{"formula": "AgZnAlTe₃", "sg": "C222₁", "xc": "r2SCAN+rVV10", "volume [Å3/atom]": 30}